First-principles data

At the r2SCAN+rVV10 level, a-Ge0.32Sb0.27Te0.41 (remark: a learned potential made the glass; this method failed its lab check; its conductivities tend to be low) shows a κ_AF(300 K) of 0.153 W/(m K) and a thermal diffusivity D at T = 300 K of 0.121 mm²/s.
According to r2SCAN, amorphous Co74P18Zr8 (remark: a learned potential made the glass) has a dens. of 8.00 g/cm^3.
At the r2SCAN+rVV10 level, a-Sn0.7Mg0.3O1.7 (remark: a learned potential made the glass; this method failed its lab check; its conductivities tend to be low) shows an AF thermal conductivity at 100 K of 0.438 W/(m K), an AF thermal conductivity at 150 K of 0.603 W/(m K), an AF thermal conductivity at 200 K of 0.719 W/(m K), an AF thermal conductivity at 250 K of 0.800 W/(m K), an AF thermal conductivity at 400 K of 0.926 W/(m K) and an AF thermal conductivity at 500 K of 0.964 W/(m K).
According to r2SCAN+rVV10, a-Ge0.11Sb0.25Se0.64 (remark: a learned potential made the glass) has a mean Born charge of Ge of 2.57 e, a mean Born charge of Sb of 2.98 e and a mean Born charge of Se of -1.60 e.
According to r2SCAN+rVV10, a-Sb0.29Se0.33S0.38 (remark: a learned potential made the glass) has a phonon heat capacity C_v(100 K) in the harmonic approximation of 0.227 J/(g K), a phonon heat capacity C_v(150 K) in the harmonic approximation of 0.273 J/(g K), a phonon heat capacity C_v(200 K) in the harmonic approximation of 0.297 J/(g K), a phonon heat capacity C_v(250 K) in the harmonic approximation of 0.310 J/(g K), a phonon heat capacity C_v(300 K) in the harmonic approximation of 0.318 J/(g K) and a phonon heat capacity C_v(400 K) in the harmonic approximation of 0.327 J/(g K).
At the r2SCAN with HSE06's shift level, a-Ge0.34Si0.3Te0.36 (remark: a learned potential made the glass; this method failed a lab check: Tauc gap, between like materials) shows a calculated Tauc gap energy E_T of 0.634 eV.
According to r2SCAN+rVV10, a-As0.13Sb0.34Se0.53 (remark: a learned potential made the glass) has a dens. of 5.14 g/cm^3.
According to r2SCAN+rVV10, amorphous As21Ge15Te49Se15 (remark: a learned potential made the glass) has a phonon heat capacity C_v(500 K) in the harmonic approximation of 0.244 J/(g K) and a phonon heat capacity C_v(600 K) in the harmonic approximation of 0.245 J/(g K).
According to r2SCAN+rVV10, amorphous Si67La19Al14 oxynitride with 30% N (remark: a learned potential made the glass) has a phonon heat capacity C_v(500 K) in the harmonic approximation of 0.713 J/(g K) and a phonon heat capacity C_v(600 K) in the harmonic approximation of 0.755 J/(g K).
According to HSE06, a substitutional platinum impurity at the lanthanum site (Pt_La) in a-O-La (40 at.% La, balance O) (⟨…⟩ over sites) (remark: this method missed its lab check; a learned potential made the glass) has a vertical transition level (-1 → 0) relative to the valence band maximum of 0.64 eV, a vertical defect level below E_c, charge state -1 to 0 of 4.10 eV, a vertical transition level (-2 → -1) relative to the valence band maximum of 0.72 eV, a vertical defect level below E_c, charge state -2 to -1 of 4.03 eV, a vertical transition level (-2 → -3) relative to the valence band maximum of 3.51 eV and a vertical defect level below E_c, charge state -2 to -3 of 1.23 eV.
According to HSE06, a substitutional bromine impurity at the oxygen site (Br_O) in a-O-Si-N (36.4 at.% Si and 18.2 at.% N, balance O) (remark: this method failed its lab check in oxides; a learned potential made the glass; HSE06 spreads holes too much in silica) has a site-to-site spread (1σ) of the (0/-1) transition level above the valence band maximum of 0.65 eV and a site-to-site spread (1σ) of the (+1/-1) transition level above the valence band maximum of 0.49 eV.
According to r2SCAN+rVV10, a-Al0.62Y0.38O1.5 (remark: a learned potential made the glass; this method failed its lab check; its conductivities tend to be low) has an AF thermal conductivity at 100 K of 0.467 W/(m K), an AF thermal conductivity at 150 K of 0.679 W/(m K), an AF thermal conductivity at 200 K of 0.835 W/(m K), an AF thermal conductivity at 250 K of 0.949 W/(m K), an AF thermal conductivity at 400 K of 1.14 W/(m K) and an AF thermal conductivity at 500 K of 1.20 W/(m K).
At the r2SCAN+rVV10 level, a-Sn0.5In0.3Ge0.2O1.85 (remark: a learned potential made the glass) shows a dens. of 6.31 g/cm^3.
At the r2SCAN+rVV10 level, a-Al0.57B0.35Si0.08O1.54 (remark: a learned potential made the glass; this method failed its lab check; its conductivities tend to be low) shows a κ_AF(300 K) of 1.03 W/(m K) and a thermal diffusivity D at T = 300 K of 0.468 mm²/s.
At the r2SCAN+rVV10 level, a-Si0.58C0.19O0.07H0.16 (ρ = 2.481 g/cm³) (remark: a learned potential made the glass) shows a phonon heat capacity C_v(100 K) in the harmonic approximation of 0.248 J/(g K), a phonon heat capacity C_v(150 K) in the harmonic approximation of 0.420 J/(g K), a phonon heat capacity C_v(200 K) in the harmonic approximation of 0.565 J/(g K), a phonon heat capacity C_v(250 K) in the harmonic approximation of 0.682 J/(g K), a phonon heat capacity C_v(300 K) in the harmonic approximation of 0.775 J/(g K) and a phonon heat capacity C_v(400 K) in the harmonic approximation of 0.905 J/(g K).
At the r2SCAN+rVV10 level, non-crystalline 22In2O3·43.9ZnO·34.1GeO2 (remark: a learned potential made the glass) shows a mean Born charge of Ge of 3.41 e, a mean Born charge of In of 3.24 e, a mean Born charge of O of -1.98 e and a mean Born charge of Zn of 2.17 e.